[HSE06] Ga₃In₂O₆N (P3m1): calculated least direct gap = 1.90 eV, calculated band gap with spin-orbit coupling = 1.89 eV
[PBE0] Sr(N3)2 (Fddd): calculated least direct gap = 5.75 eV, density = 2.68 g/cm³ [measured: density = 2.73 g/cm³]
[HSE06] Ga₄Sb₃P (I4̄2m): calculated least direct gap = 1.05 eV
[HSE06] MgMnC₂N₄ (R3̄m): calculated least direct gap = 4.07 eV
[HSE06] Ra2AuP (Fm-3m): calculated least direct gap = 1.27 eV
[HSE06+D3] SnBi₂Pb₂Te₂Se₂S₂ (R3̄m): calculated least direct gap = 0.35 eV, density = 7.74 g/cm³, energy above competing phases = 25 meV/atom
[HSE06] BiAsO₃ (P2₁3): calculated least direct gap = 4.40 eV, density = 6.24 g/cm³, energy above competing phases = 33 meV/atom
[HSE06] BAsO₃ (P2₁2₁2₁): calculated least direct gap = 6.36 eV
[HSE06+D3] BiSbSe₃ (Pnma): calculated least direct gap = 1.27 eV, density = 7.25 g/cm³, energy above competing phases = -2 meV/atom
[HSE06] PtPd₂P₄S₂ (P2₁/c): calculated least direct gap = 1.90 eV
[HSE06] Zn₂HgSb₃ (P2₁/c): calculated least direct gap = 0.27 eV
[HSE06] VCaKO₄ (P2₁/c): calculated least direct gap = 5.64 eV, density = 2.13 g/cm³, energy above competing phases = 32 meV/atom